LaCrO3 (R-3c), Ga substituting for Cr, 1 in 8 by PBEsol => calculated largest spacing between adjacent energy levels near the Fermi level 1.296 eV, calculated ε(lowest unoccupied) − ε(highest occupied) 1.296 eV [experimental value: undoped LaCrO3 (Pnma): band gap 3.21 eV (powder)]